DFT results

La<sub>3</sub>Ga<sub>2</sub>Se<sub>7</sub> in #143 by r²SCAN+rVV10 => total magnetic moment per atom 0.00 μB per atom
WO3 in P213 by r²SCAN+U => total magnetic moment per atom 0.00 μB per atom